Computed values

At the the study of adsorption in HSE06+D4 (starting from r²SCAN's structures) level, the (010) facet of NbMo (space group Cmmm) shows an E_ads of CO (HSE06+D4) of -2.57 eV.
According to the study of adsorption in HSE06+D4 (starting from r²SCAN+rVV10's structures), the (0001) facet of MnTa4C2S4 (space group R-3m) (slab: large) has an E_ads of CO (HSE06+D4) of -0.12 eV.
At the the study of adsorption in HSE06+D4 (starting from r²SCAN's structures) level, the (010) facet of Cs2Ag2ZrTe4 (space group C222) shows an E_ads of CO (HSE06+D4) of -0.35 eV.
According to the study of adsorption in HSE06+D4 (starting from r²SCAN's structures), the (012) surface of Ti3WMo2B4 (space group Pm) has an E_ads of CO (HSE06+D4) of -2.786 eV.
At the the study of adsorption in HSE06+D4 (starting from r²SCAN+rVV10's structures) level, the (100) facet of ZnBe3Te4 (space group P-43m) shows an E_ads of CO (HSE06+D4) of -0.71 eV.
According to the study of adsorption in HSE06+D4 (starting from r²SCAN's structures), the (010) surface of La3B2N5 (space group P21/c) has an E_ads of CO (HSE06+D4) of -1.47 eV.
According to the study of adsorption in HSE06+D4 (starting from r²SCAN's structures), the (011) facet of Sr2SnSe3F2 (space group Pnma) has an E_ads of CO (HSE06+D4) of -0.35 eV.
According to the study of adsorption in HSE06+D4 (starting from r²SCAN's structures), the (010) facet of Mn2Sb3O6Cl (space group P2/c) has an E_ads of CO (HSE06+D4) of -0.06 eV.
At the the study of adsorption in HSE06+D4 (starting from r²SCAN+rVV10's structures) level, the (010) facet of Ag2ZnSnTeS3 (space group Cm) shows an E_ads of CO (HSE06+D4) of -0.52 eV.
At the the study of adsorption in HSE06+D4 (starting from r²SCAN+rVV10's structures) level, the (0001) surface of YBiTe3 (space group R-3m) (slab: large) shows an E_ads of CO (HSE06+D4) of -0.13 eV.
At the the study of adsorption in HSE06+D4 (starting from r²SCAN+D4's structures) level, the (0001) facet of GeSb4Se7 (space group P-3m1) shows an E_ads of CO (HSE06+D4) of -0.20 eV.
According to the study of adsorption in HSE06+D4 (starting from r²SCAN's structures), the (100) facet of YCuTe2 (space group P2/m) has an E_ads of CO (HSE06+D4) of -0.55 eV.